| formula | case | theory | remark | result |
|---|---|---|---|---|
| low-density amorphous InGaZnO4 (5.24 g/cm³) | Ga atom (neighbours O at 1.81, 1.84, 1.87 and 1.90 Å; nearest metal Zn at 2.80 Å), sample 1, generated by quenching, no defect introduced | LAK ΔSCF on r2SCAN geometries | not checked against measurements; a learned potential made the glass | gallium 2p core-level binding energy minus its mean value in the film without defects 0.45 eV |
| Al,Ta-codoped polar orthorhombic HfO2 (Pca2₁) with 12.5% Al and 12.5% Ta on the cation sites | zero pressure, single Hf24Al4Ta4O64 SQS realization, lowest switching path found with all atoms free to move independently, 32 f.u. | r2SCAN+rVV10 | - | volume per cation site at the transition state 32.86 Å^3; calculated band gap (at the transition state) 4.38 eV |
| polar orthorhombic Hf0.5Zr0.5O2 whose cation sites are 3.12% Y and 3.12% Sc, with 1.56% of the O sites vacant to compensate | zero stress, single Hf15Zr15YScO63 SQS, homogeneous polarization switching via the tetragonal phase | DFT (PBEsol) | the same calculation in r2SCAN+rVV10 missed its lab check; real films switch at far lower fields | forward-switching intrinsic Ec, from the steepest gradient of the energy–polarization path 11.1 MV/cm; homogeneous-switching coercive field from the path's steepest slope, backward 10.1 MV/cm |
| clean Mo(110) | reaction [C2H5O]* + Ru(tmm)(CO)3 → [C2H5O]Ru(tmm)(CO)2* + CO (Ru(tmm)(CO)3 = tricarbonyl(trimethylenemethane)ruthenium) at a full inhibitor layer of ethanol (bound by EtOH → C2H5O* + ½ H2; 5.9 per nm²), less one molecule per cell,, cell footprint 1.54 nm² | optB88-vdW//r2SCAN+rVV10 | not checked against measurements; a lower path may exist; from a constrained structure, not a true saddle; the reference layer relaxed to a lower form; the top may be a constrained point on the way into the layer | apparent activation energy relative to the separated reactants 0.65 eV |